DFT results

According to r2SCAN+U+rVV10, MnO$_{2}$ (manganese oxide) (R$\bar{3}$m, No. 166) has an effective mass of conduction electrons within the a–b plane of 0.84 m_0 and an effective electron mass in the c direction of 1.4 m_0.
At the DFT (r2SCAN) level, NaHSeO$_{4}$ (P2$_{1}$/c, No. 14) shows an electron effective mass along the b axis of 0.62 m_0, a m$_{n}$* at 15° to the bc-plane normal of 0.64 m_0 and an effective electron mass at 15° to the c direction of 0.67 m_0.
According to r2SCAN+rVV10, C$_{6}$Br$_{2}$F$_{4}$ (P2$_{1}$/c, No. 14) has an electron effective mass along a direction 2° from [10$\bar{1}$] of 0.54 m_0, an electron effective mass along the b axis of 0.63 m_0 and an electron effective mass along a direction 12° from [101] of 1.1 m_0.
At the r2SCAN+rVV10 level, K$_{2}$SrBr$_{2}$Cl$_{2}$ (C2/m, No. 12) shows an electron effective mass along a direction 9° from [101] of 0.38 m_0, an electron effective mass along the b axis of 0.39 m_0 and an electron effective mass along a direction 13° from [10$\bar{1}$] of 0.43 m_0.
According to DFT (r2SCAN), Gd2Zr2O7 (P21/c) has a m$_{e}$* at 19° from a of 3.1 m_0, an electron effective mass along the b axis of 5.9 m_0 and an electron effective mass m$_{e}$* at 19° from the (001) normal of 11 m_0.
At the DFT (r2SCAN) level, Pm$_{5}$Re$_{2}$O$_{12}$ (promethium rhenium oxide) (C2/m, No. 12) shows an electron effective mass along the b axis of 4.4 m_0 and an a-axis electron effective mass of 7.9 m_0.
At the r2SCAN+rVV10 level, Ba$_{5}$P$_{4}$ (barium phosphide) (Pnma, No. 62) shows an a-axis electron effective mass of 1.7 m_0, an effective electron mass in the c direction of 2.9 m_0 and an electron effective mass along the b axis of 10 m_0.
At the r2SCAN+rVV10 level, LiAuGa$_{2}$Te$_{4}$ (lithium gold gallium telluride) (I$\bar{4}$, No. 82) shows an effective mass of conduction electrons within the a–b plane of 0.12 m_0 and an effective electron mass in the c direction of 0.14 m_0.